We ran r2SCAN shifted to the HSE06 gap on BaCuIrO6 (space group C2, no. 5) and found that its refractive index at 589 nm (at 30° from c) is 2.60, its refractive index at 589 nm (at 53° from a) is 2.89 and its refractive index at 589 nm (at 38° from b) is 3.20.
We ran r2SCAN+rVV10 shifted to the HSE06 gap on Li2AgPuCl8 (space group P-1, no. 2) and found that its refractive index at 589 nm (at 49° from c) is 1.95, its refractive index at 589 nm (at 39° from b) is 2.22 and its refractive index at 589 nm (at 43° from c) is 2.41.